Simulation summary

Q: What does EAM (force field) give for FeCu2Pt (space group P4/mmm) (remark: doubtful: the cell and its end members may not have kept one structure)?
A: The mixing energy relative to Fe3Pt and Cu3Pt in the Pm-3m structure is 3.491 meV atom⁻¹.